DFT results

monoclinic ZrO2 (space group P21/c), Pd on Zr's site, charge -3, spin 1/2, about C1 symmetry, nucleus: O with 2 Zr at 1.95 to 2.06 Å and 1 Pd at 2.09 Å, 2.09 Å from the atom with the most spin by r2SCAN on HSE06 geometries (remark: in a test radical the isotropic part was over 25% off the all-electron value) -> isotropic ¹⁷O hyperfine coupling a -47.3 MHz, axial ¹⁷O hyperfine coupling b (A∥ = a + 2b) -6.80 MHz
antiparallel bilayer of CdI2-type ZnBr2 in AbC CbA stacking, sites labeled bottom to top, uppercase for anions and lowercase for cations by r2SCAN+rVV10 (remark: not checked against measurements) -> energy relative to AbC AcB stacking 53.67 meV per unit cell, interlayer spacing between the facing atomic planes 3.860 Å
Si0.5Ge0.5(100)-(2×1):Cl (one Cl per dimer atom), etch step (*Si)SiCl3 → *SiCl + SiCl2(g) (SiCl2 leaving; once the site has reacted with 2 Cl2), at the Si initially bonded to Cl at 2.05, 2.05 and 2.06 Å and to Si at 2.46 Å, breaking its 2.06 Å and 2.46 Å bonds, 1.22 nm² cell by rev-vdW-DF2//r2SCAN+rVV10 (remark: r2SCAN+rVV10 missed its lab check on desorption; includes the strain of a crowded layer; may include the relief of strain in an etched pit; one random arrangement of the alloy) -> reaction energy (to the separated products) 0.92 eV, desorption energy of the gaseous product 0.38 eV
cubic yttria, complex formed by F incorporated on the O sublattice and Hf incorporated on the Y sublattice (FO–HfY), charge -2, spin 1, on the Y site with 6 O at a mean 2.28 Å, about C1 symmetry, nucleus: Y with 6 O at 2.28 to 2.35 Å, 3.75 Å from the atom with the most spin by r2SCAN on HSE06 geometries (remark: hardly checked against measurements for such a metal; the orbital term is left out, and may be large; the isotropic part lacks core polarization) -> isotropic ⁸⁹Y hyperfine coupling a -19.1 MHz, axial ⁸⁹Y hyperfine coupling b (A∥ = a + 2b) -1.04 MHz
cleavage of SiH3Cl* into SiH2Cl* + H* on a NbSi2(10-12) slab terminated by Si and pre-covered by 3.9 N(CH3)2 per nm², 1.53 nm² surface supercell by rev-vdW-DF2 (remark: this method missed its lab check on clean surfaces' barriers; an adsorbed state may be short-lived; the layer rearranges into a higher form than its reference, and a lower one may exist) -> activation barrier from the adsorbed reactant 0.13 eV
beta-gallium(III) oxide (space group C2/m, #12), complex formed by Be incorporated on the Ga sublattice and Fe incorporated on the Ga sublattice (BeGa–FeGa), charge -1, spin 5/2, on the Ga site with 4 O at a mean 1.84 Å and the Ga site with 6 O at a mean 2.00 Å, about C1 symmetry, nucleus: O with 1 Be at 1.69 Å, 1 Fe at 1.91 Å and 1 Ga at 1.93 Å, 1.91 Å from the atom with the most spin by HSE -> isotropic ¹⁷O hyperfine coupling a -12.7 MHz, axial ¹⁷O hyperfine coupling b (A∥ = a + 2b) -2.54 MHz, quadrupole coupling eQVzz/h of ¹⁷O 3.45 MHz, field-gradient asymmetry η 0.53, net spin on the atom (in its Voronoi cell) 0.197 electrons, net s spin on the atom (in its PAW sphere) 0.008 electrons
the reaction CH3CH2OH* → CH3CHOH* + H* on Rh(111) precovered with 3.0 PF3 per nm², 1.01 nm² cell by rev-vdW-DF2 (remark: not checked against measurements) -> reaction energy (each species adsorbed separately) -0.17 eV
dissociation of SiI2OCH3* into SiIOCH3* and I* on the Si-terminated HfSi(210) surface (lattice parameters b < c < a) by rev-vdW-DF2 (remark: not checked against measurements) -> reaction energy (each species adsorbed separately) -0.25 eV
the transition state for diffusion of P into the Ni/Si-terminated NiSi(111) surface, axes b < a < c, 1.3 P atoms/nm², between its most stable site on the surface and that up to 2.15 Å deep by rev-vdW-DF2 (remark: the saddle leads to a state with a displaced host atom) -> vibrational frequency of P in the fixed host (lower of two modes across the path) 306 cm⁻¹, vibrational frequency of P in the fixed host (higher of two modes across the path) 351 cm⁻¹
SiO2 (amorphous, surface OH: 4.1 nm⁻²), band of the torsion of OH bonded to Si (mixed with the motion of the slab's own bonds; skeletal bend at Si bonded to four O; one mode per cell) at the reacting site before the step O-H* + (O)2Hf(C5H5)(NMe2)* → (O)3Hf(C5H5)* + HNMe2 (earlier: HfCp(NMe2)3 binds at O-H and loses NMe2 as HNMe2, then the grafted group loses NMe2 as HNMe2 to another O-H), 1.5 nm² supercell by r2SCAN+rVV10 (remark: not checked against measurements; one small patch, and a learned potential made the glass; less sure, as it couples to atoms that were held) -> infrared intensity (per cell, field normal to the surface) 3.3 km/mol
Ga replacing Si near the amorphous SiO2/amorphous InGaZnO4 interface (structural model 2), at a depth of 5.7 Å in amorphous SiO2 from interface 1, 4-fold coordinated by O by HSE (remark: one site in one model; this method missed its lab check) -> transition level above valence band of amorphous InGaZnO4 (0/-1) 0.31 eV, transition level below conduction band of amorphous InGaZnO4 (0/-1) 2.31 eV, transition level above valence band of amorphous SiO2 (0/-1) 1.47 eV, transition level below conduction band of amorphous SiO2 (0/-1) 6.00 eV
amorphous oxide with a metal composition of In:Ga:Zn = 1:3:2, O atom (bonded to 2 In, 1 Ga and 1 Zn; to 2 In and 1 Ga without the defect; 3.34 Å from the defect) at an O vacancy (charge 0; the missing O was bonded to 1 In and 2 Ga; nearest metals Ga at 1.6 Å, Ga at 1.8 Å, In at 2.5 Å, Ga at 3.0 Å and Zn at 3.2 Å) by r²SCAN (remark: not checked against measurements; a learned potential made the glass; with the core hole its sign may differ) -> initial-state O 1s binding-energy shift (relative to its element's mean in the defect-free film) -0.02 eV, initial-state O 1s binding-energy shift (relative to the same atom without the defect) 0.17 eV